Crystal; System; Functional; Remark; Result
Ge3≡Ge• dangling bond near the GeO₂/Ge(001) interface; 1.5 Å into the Ge from interface 2, total charge +1, reaction: Ge-H + H in a bond of the channel → bare Ge + H2; DFT-HSE06; "one path at one site in one model; not checked against measurements"; "transition-state energy relative to the isolated neutral dangling bond, gas-phase H₂ and a hole at the Ge valence-band maximum 1.29 eV; EFS relative to isolated DB⁰ + H₂(g) + h⁺ at the Ge VBM 0.57 eV"
Ge3≡Ge• dangling bond near the Al₂O₃/Ge(001) interface; 0.6 Å into the Ge from interface 2, the lower (001) face of Ge against Al2O3, total charge +1, reaction: Ge-H + H on an anion → bare Ge + H2; HISS; "one path at one site in one model; a doubtful saddle; no saddle lies above both ends; not checked against measurements"; transition-state energy relative to the isolated neutral dangling bond, gas-phase H₂ and a hole at the Ge valence-band maximum 0.20 eV